DFT results

Within r2SCAN on HSE06 geometries, Cl on O's site next to Y on Zr's site in monoclinic ZrO2 (P21/c) (charge -1, spin 1/2, on the O site with 3 Zr at a mean 2.09 Å, about C1 symmetry, nucleus: Y with 6 O at 2.16 to 2.35 Å and 1 Cl at 2.67 Å, part of the defect, 3.65 Å from the atom with the most spin) is found to have a Voronoi atomic spin population ρ of 0.002 electrons. subsurface N interstitial in Mo(111) (3 N adatoms per cell (5.8 nm⁻²), the most weakly bound one moved to its preferred subsurface site no deeper than 2.15 Å while the rest remain adsorbed) was studied in r2SCAN+rVV10 on rescaled rev-vdW-DF2 geometries (remark: the same calculation in rev-vdW-DF2 missed its lab check on pure metals), where its energy difference ΔE with respect to N at the surface adsorption site equals 1.26 eV. Within transition-state theory on HSE06-D3(BJ)//r2SCAN+rVV10, the etch step (*N)2(*NH)SiF + HF(g) + H2O(g) → (*N)(*NH)SiF2 + *NH + H2O(g) (HF breaking the Si-N back bond (to *N), with H2O as the proton's relay) on F/NH-terminated β-Si₃N₄(0001) (6.0 F/nm², 6.0 NH/nm²) (1.50 nm² surface cell) (remark: r2SCAN+rVV10 missed its lab check on barriers) is found to have a base-10 logarithm of the first-order rate constant in s⁻¹ for reaction of the adsorbed reactant at 25 °C of -11.7, a base-10 logarithm of the first-order rate constant in s⁻¹ for reaction of the adsorbed reactant at 250 °C of -2.3 and a base-10 logarithm of the first-order rate constant in s⁻¹ for reaction of the adsorbed reactant at 600 °C of 2.6. Within HISS, an extra oxygen atom in an interstitial position near the boundary between HfO₂ (amorphous) and WS₂ (monolayer) (0.1 Å into the monolayer WS2 from interface 1, bonded to 1 S at charge 0, bonded to 1 H + 1 Hf at charge -2) (remark: one site in one model; the defect moves or rebonds away from this site; its depth differs with its charge; the same calculation in HSE06 missed its lab check) is found to have a U_eff (q = -1) of -1.96 eV. Within r2SCAN, the point defect Nᵢ in Au (Fm-3m) (preferred site, N with 4 Au nearest neighbors, NH₃ as N source and H₂ as by-product) (remark: this method missed its lab check on heats of solution) is found to have a heat of solution without zero-point correction of 4.86 eV and a solution energy E_sol including zero-point energy of 4.43 eV. Within ωB97X-D3(BJ), the gas-phase oxidative addition Ir(EtCp) + HBr → IrH(EtCp)Br is found to have a change in entropy from reactants to products at 298 K and 1 bar of -166.3 J/(mol K) and a reaction zero-point energy change ΔE_ZPE of 13.1 kJ mol⁻¹. Within r2SCAN, an O atom (bonded to 4 Zn at 1.92 to 2.01 Å) in amorphous In-Ga-Zn oxide (In:Ga:Zn = 1:3:6) (defect-free, quenched sample 5) (remark: such values missed their lab check; a learned potential made the glass) is found to have a ¹⁷O quadrupolar coupling constant C_Q of 1.16 MHz and a η_Q of 0.27. The point defect S_Se in orthorhombic Sb₂Se₃ (at the 4c position, 3 × Sb at ⟨d⟩ = 2.76 Å, Δμ = 0 for every species exchanged, relative to its elemental phase) was studied in HSE06 (remark: not checked against measurements), where its energy of defect formation with the Fermi level at the gap centre equals 0.02 eV, its q minimizing the formation energy E_f(q) at E_F = E_g/2 above the VBM equals 0.00 e, its formation energy at the VBM for charge state +2 equals -0.16 eV and its formation energy at the VBM for charge state 0 equals 0.02 eV. the reaction of Ga(C₂H₅)₃ with PH₃ to form Ga(C₂H₅)₂(PH₂) and C₂H₆ in the gas phase was studied in PW6B95-D3(BJ)//ωB97X-D3(BJ), where its H(products) − H(reactants) at 298 K equals -74.9 kJ mol⁻¹. The reaction O-AlMeCl* + OH → O-AlCl(CH2)* + H2O (hydrogen abstraction by a radical; following O-H* + AlMe2Cl → O-AlMeCl* + CH4; the grafted Al is bonded to one O and one OH of the surface) on α-cristobalite SiO2(101) with 4.9 single silanols per nm² (1.63 nm² cell) was studied in HSE06-D3(BJ)//r2SCAN+rVV10 (remark: not checked against measurements), where its energy of reaction ΔE_r (reactants and products both separated) equals -0.74 eV, its reaction energy from isolated reactants to adsorbed products (before desorption) equals -1.11 eV and its E_des of the gas-phase product equals 0.37 eV. Within LAK on r2SCAN geometries, an O atom (bonded to 4 Zn; 3.38 Å from the defect) at an O vacancy holding one H (charge -1; as H on metal; the missing O was bonded to 4 Zn; nearest metals Zn at 1.8 Å, Zn at 1.8 Å, Zn at 2.0 Å, Zn at 2.2 Å and Ga at 3.1 Å) in amorphous ternary oxide containing gallium and zinc in a mole ratio of 1 to 2 (remark: such values missed their lab check; a learned potential made the glass; it may ionize in a larger cell; metals trap two of the electrons, and in HSE06 such forms are almost never as stable as charge +1) is found to have a ¹⁷O quadrupolar coupling constant C_Q of -3.23 MHz. Within HISS, a V_O-S_O pair in beta-Ga₂O₃ (on O bonded to 3 Ga at 1.91 Å on average and O bonded to 3 Ga at 1.91 Å on average, magnetization 1 μB per cell at charge +1 and 0 μB per cell at charge 0, not the lowest-energy form at charge 0) (remark: one charge is never the lowest (negative U); such values missed their lab check) is found to have a vertical emission energy for radiative capture of an electron by the defect in charge state +1 of 0.26 eV and a vertical excitation energy from the defect level to the CBM, initial charge state 0 of 3.69 eV. the post-reaction complex of the gas-phase protolysis Mo(N(CH₃)₂)4 + N₂H₄ → Mo(N(CH₃)₂)3(NH₂NH) + HN(CH₃)₂ (in the singlet electronic state) was studied in ωB97X-D3(BJ), where its r(H–N) for the bond made in the reaction equals 1.02 Å and its Mayer bond order for the hydrogen–nitrogen bond established in the course of the reaction equals 0.91. Within LAK on r2SCAN geometries, a Ga atom (bonded to 4 O; 3.96 Å from the defect) at an O vacancy (charge +2; the missing O was bonded to 3 Ga; nearest metals Ga at 2.1 Å, Ga at 2.3 Å, Ga at 2.7 Å, Ga at 2.7 Å and Ga at 3.8 Å) in amorphous ternary oxide containing indium and gallium in a mole ratio of 1 to 5 (remark: such values missed their lab check; a learned potential made the glass) is found to have a ⁷¹Ga QCC (C_Q) of 31.9 MHz. Within HSE06, an Oᵢ-Hf_Al pair in α-Al₂O₃ (global-minimum configuration found for each charge state) (remark: not checked against measurements) is found to have a V_rel (q = -1, E_F = VBM) of 18.3 Å³, a relaxation volume ΔV_rel of the -1 charge state, Fermi energy at the conduction band edge of 10.0 Å³, a dE_f/dε_∥ ((001) biaxial strain, tension positive, charge state -1, E_F = E_VBM) of -565 meV/%, a rate of change of the formation energy with uniaxial-stress tensile strain along [100], q = -1, Fermi energy at the valence band edge, lowest value over orientations of -250 meV/% and a strain coefficient of the formation energy (tension positive) for uniaxial loading along [100] with free lateral relaxation, most positive over orientations, charge -1, Fermi level at E_V of -165 meV/%. Sc/P co-doped tetragonal HfO₂ (P42/nmc) with 6.25% Sc and 6.25% P on the cation sites (no applied stress, one SQS realization with cell contents Hf₂₈Sc₂P₂O₆₄) was studied in HSE06 (remark: not checked against measurements; the tetragonal cell is distorted, and is tetragonal only on average), where its shortest pseudocubic lattice parameter equals 5.058 Å, its intermediate pseudocubic lattice parameter equals 5.083 Å and its long-axis lattice parameter of the pseudocubic cell equals 5.178 Å.